Q: What does r2SCAN give for the V_{O}–Ba_{Hf} complex in monoclinic HfO2 (ground-state structure at each charge state q) (remark: not checked against measurements)?
A: The lowest principal elastic dipole moment at charge 0 (positive sign: defect expands the lattice) is 7.2 eV, the intermediate eigenvalue of the elastic dipole tensor in charge state 0 (positive for lattice expansion) is 11.5 eV and the largest principal value of the elastic dipole tensor in charge state 0 (positive for lattice expansion) is 21.4 eV.